{"compound": "Cu2HgAl2S5", "space_group": "Cm, no. 8", "system": "Cm ordering, 53% unlike pairs", "method": "HSE06", "remark": "doubtful: it includes the strain energy of another functional's geometry", "energy relative to the Cm order with 68% unlike pairs [meV/atom]": 65.26}